| Compound | Case | Theory | Remark | Arrhenius activation energy of desorption of the gaseous product (250 °C) [eV] | Log10 of the prefactor of desorption of the gaseous product in s⁻¹ (250 °C) | Log10 of the rate constant of desorption of the gaseous product in s⁻¹ (250 °C) |
|---|---|---|---|---|---|---|
| amorphous Si3N4 with 4.3 NH2 and 4.3 NH per nm² | reaction NH2* + OctSH → C8H17S* + NH3 (OctSH = 1-octanethiol), 2.33 nm² cell, gas at 10 Pa | transition-state theory on r2SCAN+rVV10 | not checked against measurements; its edge-sharing tetrahedra may be unusually reactive; one patch of a glass that a learned potential made; the slab has a lower form | 0.42 | 14.8 | 10.7 |